Simulation summary

MACE-MPA-0 (machine-learned potential) run on tetragonal CoNiCu₄ (P4/mmm) (remark: without LO-TO splitting) finished: top zone-centre optical mode = 247 cm⁻¹
GGA-PBEsol run on tetragonal SbTe₃ (P4/mmm) (remark: without LO-TO splitting) finished: top zone-centre optical mode = 153 cm⁻¹
r²SCAN run on orthorhombic Ge₂N₂O (Cmc2₁), uniaxial ε_[010] = +3%, ε⊥ = 0 (remark: without LO-TO splitting) finished: top zone-centre optical mode = 909 cm⁻¹
r²SCAN run on cubic FeCoAl₂ (Fm3̄m), external pressure of 5 GPa (remark: without LO-TO splitting) finished: top zone-centre optical mode = 393 cm⁻¹
HSE03 run on fluorite-type CoSi₂ (Fm3̄m), shear strain of +2.25% between the [110] and [001] directions (remark: without LO-TO splitting) finished: top zone-centre optical mode = 354 cm⁻¹
r2SCAN+D3(BJ) run on InSiTe2S (C2), at 0.5 GPa (remark: without LO-TO splitting) finished: top zone-centre optical mode = 532 cm⁻¹
GGA-PBEsol run on triclinic LiBr₂ (P1̄) (remark: without LO-TO splitting) finished: top zone-centre optical mode = 289 cm⁻¹
Stillinger-Weber (force field) run on rhombohedral Zn₈S₆SeTe (R3m) (remark: without LO-TO splitting) finished: top zone-centre optical mode = 457 cm⁻¹
GGA-PBEsol run on rhombohedral InGa₆P₅As₂ (R3m) (remark: without LO-TO splitting) finished: top zone-centre optical mode = 374 cm⁻¹
r²SCAN run on HP-Bi₂O₃, +0.8% equibiaxial strain in (0001) (remark: without LO-TO splitting) finished: top zone-centre optical mode = 564 cm⁻¹
MACE-MPA-0 (machine-learned potential) run on cubic HfIn₆ (Fm3̄m) (remark: without LO-TO splitting) finished: top zone-centre optical mode = 155 cm⁻¹
rVV10 run on rhombohedral YMgNS (R3̄m) (remark: without LO-TO splitting) finished: top zone-centre optical mode = 472 cm⁻¹
PET-OMAD-S (machine-learned potential) run on AgZrTa (Cmme) (remark: without LO-TO splitting) finished: top zone-centre optical mode = 179 cm⁻¹
GGA-PBEsol run on tetragonal Zr₂CuSn (P4/mmm), cell parameters taken from Ti₂CuSn (remark: without LO-TO splitting) finished: top zone-centre optical mode = 296 cm⁻¹
GGA-PBEsol run on cubic HfZrMoRh (F4̄3m) (remark: without LO-TO splitting) finished: top zone-centre optical mode = 197 cm⁻¹
vdW-DF3-opt1 run on KCdP (P63/mmc) (remark: without LO-TO splitting) finished: top zone-centre optical mode = 276 cm⁻¹